{"compound": "a bilayer of WSSe (Se-W-S from the bottom) on MoSSe (S-Mo-Se from the bottom) midway between AbA BcB and AbA CaC stacking", "system": "sites lettered from the bottom, anions in capitals, strained to a common lattice", "method": "optB86b-vdW", "remark": "not checked against measurements; sensitive to the choice of valence shells", "energy relative to AbA BcB stacking [meV per unit cell]": 13.85, "interlayer spacing between the facing atomic planes [Å]": 3.347}
{"compound": "a bilayer of H-WSTe (S-W-Te from the bottom) on MoSe2 in AbA AbA stacking", "system": "sites lettered from the bottom, anions in capitals, strained to a common lattice", "method": "LDA", "remark": "not checked against measurements", "energy relative to AbA BcB stacking [meV per unit cell]": 82.86, "interlayer spacing between the facing atomic planes [Å]": 3.701, "electrostatic potential step (vacuum above minus below) [mV]": 1338.8}
{"compound": "midpoint geometry between the AbA-BcB and AbA-CaC stacking orders of R-type bilayer MoSe2", "system": "at +2% biaxial strain, sites lettered from the bottom, anions in capitals", "method": "rev-vdW-DF2", "remark": "not checked against measurements; sensitive to the choice of valence shells", "energy relative to AbA BcB stacking [meV per unit cell]": 19.08, "interlayer spacing between the facing atomic planes [Å]": 3.243}
{"compound": "a parallel bilayer of WSe2 in AbA AbA stacking", "system": "at -4% biaxial strain, sites lettered from the bottom, anions in capitals", "method": "optB86b-vdW", "remark": "not checked against measurements; sensitive to the choice of valence shells", "energy relative to AbA BcB stacking [meV per unit cell]": 60.66, "interlayer spacing between the facing atomic planes [Å]": 3.800}
{"compound": "bilayer of MoSSe (S-Mo-Se from the bottom) on WSe2 midway between AbA BcB and AbA CaC stacking", "system": "sites lettered from the bottom, anions in capitals, strained to a common lattice", "method": "rev-vdW-DF2 in Quantum ESPRESSO on VASP's geometries", "remark": "not checked against measurements; sensitive to the choice of valence shells", "energy relative to AbA BcB stacking [meV per unit cell]": 19.23}
{"compound": "parallel bilayer of H-MoTe2 midway between AbA BcB and AbA CaC stacking", "system": "at -1% biaxial strain, sites lettered from the bottom, anions in capitals", "method": "optB86b-vdW", "remark": "not checked against measurements; sensitive to the choice of valence shells", "energy relative to AbA BcB stacking [meV per unit cell]": 20.87, "interlayer spacing between the facing atomic planes [Å]": 3.618}
{"compound": "midpoint geometry between the AbA-BcB and AbA-CaC stacking orders of R-type bilayer WS2", "system": "sites lettered from the bottom, anions in capitals", "method": "optB86b-vdW", "remark": "not checked against measurements; sensitive to the choice of valence shells", "energy relative to AbA BcB stacking [meV per unit cell]": 14.55, "interlayer spacing between the facing atomic planes [Å]": 3.184}